Relaxed structures from a DFT study of AlCl3 adsorbed on Al/Ni-terminated NiAl(110) precovered with 3.7 (Cp) per nm²

They can include metastable forms and reference structures, such as a clean host or a free molecule. Learned potentials proposed many of the starting structures, and made any amorphous part.

A slab (Al57C30Cl3H30Ni56), relaxed in rev-vdW-DF2 with the first 56 atoms held:
176
Lattice="14.112 0 0 -4.704 11.6418 0 0 0 30" pbc="T T F"
Ni 0 0 6
Ni 7.056 0 6
Al 4.704 0.832 6
Al 11.76 0.832 6
Ni 2.352 1.663 6
Ni 9.408 1.663 6
Al 0 2.495 6
Al 7.056 2.495 6
Ni 4.704 3.326 6
Ni 11.76 3.326 6
Al 2.352 4.158 6
Al 9.408 4.158 6
Ni 0 4.989 6
Ni 7.056 4.989 6
Al -2.352 5.821 6
Al 4.704 5.821 6
Ni 2.352 6.652 6
Ni 9.408 6.652 6
Al 0 7.484 6
Al 7.056 7.484 6
Ni -2.352 8.316 6
Ni 4.704 8.316 6
Al 2.352 9.147 6
Al 9.408 9.147 6
Ni 0 9.979 6
Ni 7.056 9.979 6
Al -2.352 10.81 6
Al 4.704 10.81 6
Ni 3.528 0 8.037
Ni 10.584 0 8.037
Al 1.176 0.832 8.037
Al 8.232 0.832 8.037
Ni 5.88 1.663 8.037
Ni 12.936 1.663 8.037
Al 3.528 2.495 8.037
Al 10.584 2.495 8.037
Ni 1.176 3.326 8.037
Ni 8.232 3.326 8.037
Al -1.176 4.158 8.037
Al 5.88 4.158 8.037
Ni 3.528 4.989 8.037
Ni 10.584 4.989 8.037
Al 1.176 5.821 8.037
Al 8.232 5.821 8.037
Ni -1.176 6.652 8.037
Ni 5.88 6.652 8.037
Al 3.528 7.484 8.037
Al 10.584 7.484 8.037
Ni 1.176 8.316 8.037
Ni 8.232 8.316 8.037
Al -1.176 9.147 8.037
Al 5.88 9.147 8.037
Ni -3.528 9.979 8.037
Ni 3.528 9.979 8.037
Al 1.176 10.81 8.037
Al 8.232 10.81 8.037
Al -0.005 2.444 10.048
Al 7.097 2.489 10.049
Al 2.396 4.135 10.039
Al 0.018 7.454 10.044
Al 7.085 7.463 10.04
Ni 4.72 8.286 9.981
Al 2.387 9.127 10.012
Al -2.307 10.795 10.044
Al 4.71 10.774 10.005
Ni 7.067 0.002 10.078
Al 4.702 0.799 10.062
Al 11.791 0.805 10.055
Ni 2.369 1.63 10.082
Ni 9.418 1.63 10.092
Ni 4.73 3.306 10.075
Ni 11.774 3.292 10.122
Al 9.404 4.107 10.055
Ni 0.02 4.955 10.074
Ni 7.072 4.961 10.104
Al -2.302 5.803 10.059
Al 4.709 5.785 10.058
Ni 2.373 6.614 10.075
Ni 9.429 6.619 10.069
Ni -2.34 8.282 10.103
Al 9.406 9.09 10.059
Ni 7.083 9.948 10.095
Ni 0.035 9.965 10.099
Ni -4.684 11.606 10.065
Ni 5.931 1.653 11.903
Ni 1.213 3.268 11.883
Ni 10.609 4.939 11.888
Ni 5.917 6.631 11.91
Ni 1.25 8.305 11.906
Ni -3.487 9.941 11.882
Ni 3.566 9.946 11.936
Ni 5.867 11.557 11.889
Ni 12.944 1.61 12.045
Ni 3.53 4.948 12.043
Ni -1.092 6.654 12.041
Ni 8.203 8.244 12.049
Ni 8.233 3.268 12.081
Al 3.584 7.495 12.124
Al 5.837 9.096 12.126
Ni -1.144 11.565 12.084
Al 8.288 0.747 12.248
Al 1.192 0.769 12.183
Al 10.588 2.424 12.208
Al 3.576 2.453 12.173
Al -1.125 4.111 12.204
Al 5.894 4.135 12.225
Al 1.205 5.765 12.158
Al 8.293 5.773 12.19
Al 10.621 7.42 12.212
Al -1.129 9.119 12.158
Al 8.275 10.746 12.189
Al 1.268 10.76 12.172
H 12.684 1.745 13.861
H 3.186 5.082 13.894
H -0.996 7.009 13.92
H 7.96 8.4 13.924
C 13.323 0.83 14.008
H 8.078 3.471 13.994
C -0.484 6.025 14.048
C 8.725 2.574 14.127
C 3.986 4.324 14.076
C 8.72 7.593 14.073
H 5.457 0.85 14.239
C -0.921 11.047 14.245
H 2.948 0.095 14.349
H 10.476 8.914 14.347
C 0.458 11.448 14.301
H 11.816 4.836 14.448
H 5.637 5.751 14.439
C 10.088 7.899 14.433
H 6.986 10.987 14.421
C 5.289 4.724 14.545
C -1.21 4.848 14.463
C 8.046 11.234 14.5
C 0.512 0.94 14.619
H 7.18 1.049 14.643
C 8.229 1.314 14.608
H 1.081 1.867 14.611
C 10.093 2.666 14.57
H 10.648 3.596 14.58
C 0.838 5.902 14.607
H 1.597 6.684 14.604
H 2.739 2.561 14.684
C 3.707 3.052 14.688
C 8.402 6.35 14.715
C -0.964 9.68 14.694
H 7.415 5.905 14.768
C 1.229 10.345 14.755
H -1.867 9.133 14.949
H 2.308 10.328 14.895
C 0.343 9.276 15.01
C -0.366 4.084 15.304
C 10.538 6.894 15.325
C 9.253 0.69 15.355
C 10.378 1.522 15.352
C 5.754 3.743 15.447
C 0.878 4.72 15.381
H 0.623 8.305 15.404
C 8.955 10.673 15.424
C 4.789 2.727 15.533
C 9.516 5.948 15.48
C -4.018 11.489 15.493
H -0.641 3.16 15.809
H -2.6 6.86 15.81
H 4.471 11.364 15.848
H 11.316 1.322 15.864
H 6.693 3.773 16
H 1.736 4.377 15.954
H 8.789 9.765 16.001
H 9.562 5.059 16.107
H -3.153 11.312 16.13
H 4.853 1.845 16.167
Cl 8.549 7.412 18.782
Al 8.314 7.521 20.848
Cl 6.74 8.61 21.661
Cl 9.657 6.541 22.098
